{"formula": "a-SiO2 in the dried state (surface concentration of free OH: 1.4/nm²) with Si sites that are strained and exposed", "case": "reaction Ru(tmm)(CO)3 → Ru(tmm)(CO)2* + CO (Ru(tmm)(CO)3 = tricarbonyl(trimethylenemethane)ruthenium) at a full inhibitor layer of aniline (bound by aniline → C6H6N* + H*; 1.4 per nm²), 1.45 nm² cell", "xc": "ωB97M-V//r²SCAN+rVV10", "remark": "not checked against measurements; an unconfirmed saddle; one patch of a glass that a learned potential made; the slab has a lower form", "apparent barrier (transition state vs. separated reactants) [eV]": 1.03, "ΔE‡ (from the adsorbed state) [eV]": 1.74, "TS energy on the inhibited surface relative to that on the uninhibited surface, each at its best site [eV]": 0.04}
{"formula": "OH/H-terminated Si(100)-(2×1) (one of each per dimer, all OH on the same side of the dimer row)", "case": "surface Si atom (bonded to O and Si, and to 2 O of the adsorbate; 0.3 Å below the adsorbate-free surface's top heavy atom) beside reacted H2O2 (split into 2 × OH (on Si)), coverage 0.85 per nm²", "xc": "r²SCAN ΔSCF on r²SCAN+rVV10 geometries", "remark": "other products may be lower", "binding energy Eb of the silicon 2p3/2 level with respect to the vacuum level of the surface without adsorbates (calibrated to one measured line) [eV]": 106.25, "silicon 2p3/2 core-electron binding energy shift (ΔCEBE) from the same level in the substrate [eV]": 2.68, "initial-state term of ΔEB(Si 2p3/2) relative to the substrate line [eV]": 1.20, "final-state contribution to the Si 2p3/2 core-level shift relative to the substrate peak [eV]": 1.48}
{"formula": "gas-phase negative ion formation via e⁻ + GeF2(NH2) → GeF(NH2)⁻ + F", "xc": "r²SCAN-D4//ωB97X-D3(BJ)", "remark": "not checked against measurements", "thermochemical threshold Eth(0 K) [eV]": 3.10}
{"formula": "TiSi2", "sg": "Cmcm", "case": "F trapped at a vacancy of Ti, F next to 1 Si, host Si displaced off the lattice sites, including the vacancy's formation, F taken from HF with release of H2, removed Ti referred to the pure element", "xc": "r²SCAN+rVV10 on rescaled r²SCAN geometries", "remark": "not checked against measurements", "energy of solution ΔE_sol (ZPE not included) [eV]": 4.30, "zero-point-corrected dissolution energy (zero-point term from r²SCAN) [eV]": 4.25}
{"formula": "the reaction RuCl2(CO)3* + AlH3* → RuCl(CO)3* + AlH3Cl* on Ru(0001)", "xc": "harmonic transition-state theory on rev-vdW-DF2", "remark": "this method missed its lab check on barriers; the saddle has no imaginary mode on a rigid slab; the saddle is mainly another motion than the bond's breaking", "log10 k_fwd (s⁻¹ per site, unit coverages) at 200 °C": 8.8, "log10 k_fwd (s⁻¹ per site, unit coverages) at 300 °C": 9.4, "log10 k_fwd (s⁻¹ per site, unit coverages) at 400 °C": 9.8, "300 °C reverse rate constant per site at unit coverages, log10(k/s⁻¹)": -0.1}
{"formula": "isolated K⁰–Ni⁰ atom pair", "case": "lowest electronic state found, spin-unrestricted", "xc": "scalar-relativistic r²SCAN", "Nα − Nβ at R = 1.1 Å": 1, "Nα − Nβ at R = 1.2 Å": 1, "Nα − Nβ at R = 1.3 Å": 1, "Nα − Nβ at R = 1.4 Å": 1, "Nα − Nβ at R = 1.5 Å": 1, "Nα − Nβ at R = 1.6 Å": 1}
{"formula": "surface reaction CH3C(C)NH_ads → CH3CNH_ads + C_ads over Rh(111)", "xc": "harmonic transition-state theory on RPBE//rev-vdW-DF2", "log10 of the rate constant of the forward reaction in s⁻¹ at 200 °C": 3.6, "log10 of the rate constant of the forward reaction in s⁻¹ at 300 °C": 5.2, "log10 of the rate constant of the forward reaction in s⁻¹ at 400 °C": 6.4, "300 °C reverse rate constant per site at unit coverages, log10(k/s⁻¹)": 6.8}
{"formula": "a free-standing (110) film of 8 cation layers cut from monoclinic (P21/c) HfO2", "case": "with 1 HCl taken up on each face per 38 Å² cell", "xc": "LDA on r²SCAN+rVV10 geometries", "remark": "not checked against measurements", "surface energy per unit area (mean of both faces, relative to the crystal and free HCl at 0 K) [J/m²]": 0.67, "E_form from bulk monoclinic P21/c and free molecular HCl at 0 K [meV per cation]": 197.1, "reaction energy per HCl taken up by the bare film (negative if exothermic) [eV]": -2.487}
{"formula": "fluorine-terminated wurtzite ZnO(0001) with 5.6 F/nm² in bridging sites, after HF adsorption at 3.7 molecules/nm²", "case": "reaction HF(g) → HF(surface, split or whole), 1.08 nm² cell", "xc": "HSE06//r²SCAN+rVV10", "remark": "not checked against measurements; a rebuilt layer, which a real surface needn't reach; the polar slab has an unscreened field", "average reaction energy from zero to this coverage [eV]": -1.31, "mean reaction energy between 1.9 nm⁻² and this coverage [eV]": -1.20}
{"formula": "Al2O3 on (0001)-oriented GaN", "case": "O atom (bonded to 3 Al at 1.73 to 1.89 Å; 2.2 Å from the defect's centre; 3.0 Å into the amorphous Al2O3 from the interface at the Ga face (0001) of GaN) at an O vacancy (charge 0; 3.6 Å into the amorphous Al2O3 from the interface at the Ga face (0001) of GaN) in a stack", "xc": "r²SCAN ΔSCF on HSE06 geometries", "remark": "atoms' shifts narrowly missed their lab check; one small model of the interface; the glass has partly ordered", "O 1s core-level shift relative to the same atom in the defect-free structure [eV]": 0.14}
{"formula": "O-site N dopant in a-InGaZnO4 (3 K/ps quench)", "case": "at an O site originally bonded to Ga at 1.82 Å, Zn at 1.91 Å, In at 2.07 Å", "xc": "HSE06", "remark": "a learned potential made the glass; not checked against measurements, and a related check on crystals missed; a single hole may be bound too weakly; one site in one model", "(+1/0) thermodynamic transition level below the conduction band edge [eV]": 0.94, "(0/−1) thermodynamic transition level below the conduction band edge [eV]": 0.29, "(+1/0) thermodynamic transition level above the valence band edge [eV]": 1.63, "(0/−1) thermodynamic transition level above the valence band edge [eV]": 2.28}
{"formula": "aqueous reaction of OH⁻ and N(CH3)4⁺ with Si(NHSiH3)2(OH)-NHSiH3 (a model cluster for Si3N4) that breaks the Si–N bond", "case": "3 further explicit waters, etchant at 1 mol/L, its parts already together, associative path", "xc": "r²SCAN-D4/SMD//B3LYP-D4", "remark": "this method missed its lab check; the change with temperature is unreliable; ωB97M-V's Si-N barriers are far below those from measured etch rates", "lg(k/s⁻¹) per bond from Eyring theory at 80 °C and c(preassociated etchant) = 1 mol/L": 4.1}
{"formula": "amorphous oxide with a metal composition of In:Ga:Zn = 3:1:2", "case": "H atom (neighbours Zn at 1.90 Å (which has 4 O), In at 2.08 Å (5 O), In at 2.44 Å (5 O); nearest O at 2.27 and 2.30 Å) with the most spin in its sphere at interstitial H (charge 0; as H on metal; nearest metals Zn at 1.9 Å, In at 2.1 Å, In at 2.4 Å, Zn at 2.8 Å and In at 3.3 Å)", "xc": "r²SCAN", "remark": "a learned potential made the glass; the structure isn't a minimum in HSE06; this form is never the stable one in HSE06", "Ns↑ − Ns↓ in the atom's PAW sphere [electrons]": 0.198}
{"formula": "gaseous Zn(SiMe3)", "case": "name: (trimethylsilyl)zinc", "xc": "ωB97M-V without VV10//ωB97X-D3(BJ)", "remark": "not checked against measurements", "rotationally averaged electronic polarisability in the static limit [Å³]": 17.2}
{"formula": "aqueous [Mo(OH)3(H2O)3]⁺", "case": "octahedral, triplet", "xc": "B3LYP-D4/C-PCM with 12 explicit outer waters", "⟨r(Mo–OOH)⟩ [Å]": 1.950, "mean bond length ⟨Mo–Ow⟩ [Å]": 2.183, "⟨nHB⟩ donated to outer-shell waters": 8, "⟨nHB⟩ accepted from outer-shell waters": 4.5}
{"formula": "dissociation of adsorbed AlHF into adsorbed AlH and F on W(110)", "xc": "rev-vdW-DF2", "remark": "this method puts whole depositions too far uphill", "ΔE of reaction with adsorbates at infinite separation [eV]": 0.98}